DFT results

1. Rb2MgCl2Br2 (space group I4/mmm), neutral Mg vacancy, 35-atom cell: SCAN+rVV10 total spin magnetic moment of the cell 2 μ_B, largest local magnetic moment (spin contribution) 0.342 μ_B
2. trirutile Ta2VO6, Ta-site Co, 1 in 8: r2SCAN meta-GGA (remark: not the ground state) total spin magnetic moment of the cell 12 μ_B, largest local magnetic moment (spin contribution) 2.618 μ_B
3. Hf2Fe3Sn (space group P63/mmc), neutral Fe vacancy, 36-atom cell: mBEEF (remark: doubtful) total spin magnetic moment of the cell 25.69 μ_B
4. trigonal Cd6SeTe5 (space group No. 156), neutral missing Cd atom (site 2 of 6), 36-atom cell: r2SCAN meta-GGA (remark: doubtful: the moment doesn't fit the electron count, so bands are partly filled on this k-mesh) total spin magnetic moment of the cell 1.025 μ_B, largest local magnetic moment (spin contribution) 0.161 μ_B
5. monoclinic MgCoF5 (space group No. 15), Mg-site Sb, 1 in 8: r2SCAN meta-GGA (remark: not the ground state) total spin magnetic moment of the cell 31 μ_B, largest local magnetic moment (spin contribution) 3.160 μ_B
6. rhombohedral In2GaN3 (space group No. 146), neutral missing In atom (site 1 of 2), 24-atom cell: vdW-DF-cx total spin magnetic moment of the cell 2.997 μ_B, largest local magnetic moment (spin contribution) 0.696 μ_B
7. CrVP2O8F2 (space group P-1), neutral O vacancy (site 1 of 4), 28-atom cell: r2SCAN meta-GGA total spin magnetic moment of the cell 8 μ_B, largest local magnetic moment (spin contribution) 2.811 μ_B
8. orthorhombic MgVO3 (space group No. 63), vanadium-site Zn, 25% Zn: LAK total spin magnetic moment of the cell 1 μ_B, largest local magnetic moment (spin contribution) 0.973 μ_B
9. orthorhombic ordered Hf0.5Ti0.5GeO4 (space group No. 44), neutral interstitial H, 24-atom cell: DFT (PBEsol) total spin magnetic moment of the cell 0.944 μ_B, largest local magnetic moment (spin contribution) 0.320 μ_B
10. palmierite-type Ba3Nb2O8, Nb-site Se, 1 in 4: SCAN+rVV10 (remark: doubtful) total spin magnetic moment of the cell 1 μ_B
11. tetragonal ordered Cd0.5Zn0.5I2 (space group No. 115), Zn-site Ga, 1 in 4: DFT-LDA (remark: doubtful) total spin magnetic moment of the cell 0.113 μ_B, largest local magnetic moment (spin contribution) 0.028 μ_B
12. trigonal ScAl2N3 (space group No. 156), neutral missing Al atom (site 2 of 4), 48-atom cell: DFT (PBEsol) total spin magnetic moment of the cell 3 μ_B, largest local magnetic moment (spin contribution) 0.526 μ_B
13. trigonal ordered Sn0.0625Ge0.75Si0.1875 (space group No. 156), Si-site As (site 2 of 3), 1 in 9: r2SCAN+rVV10 (remark: doubtful) total spin magnetic moment of the cell 0.346 μ_B, largest local magnetic moment (spin contribution) 0.028 μ_B
14. triclinic CdHgZnSe3 (space group No. 1), neutral missing Zn atom (site 1 of 2), 24-atom cell: DFT (PBEsol) (remark: doubtful) total spin magnetic moment of the cell 0.443 μ_B, largest local magnetic moment (spin contribution) 0.047 μ_B
15. 1T-HfS2 (space group P-3m1), Fe substituting for Hf, 1 in 9: r2SCAN+rVV10 (remark: doubtful) total spin magnetic moment of the cell 4.005 μ_B, largest local magnetic moment (spin contribution) 3.513 μ_B
16. rhombohedral ordered In0.75Al0.25As (space group No. 160), neutral missing As atom (site 6 of 8), 48-atom cell: TM (remark: doubtful) total spin magnetic moment of the cell 0.333 μ_B, largest local magnetic moment (spin contribution) 0.045 μ_B